Simulation summary

Q: What does LAK on r2SCAN geometries give for a Ga atom (bonded to 5 O; 2.44 Å from the defect) at interstitial H (charge +1; as a hydroxyl; nearest metals Ga at 2.4 Å, Zn at 2.5 Å, Zn at 2.6 Å, In at 2.9 Å and Zn at 2.9 Å) in non-crystalline InGaZnO₄ formed by cooling at 270 kelvin per picosecond (remark: such values missed their lab check; a learned potential made the glass; includes a lasting rearrangement of the glass)?
A: The ⁷¹Ga NMR quadrupolar coupling parameter C_Q is 22.1 MHz.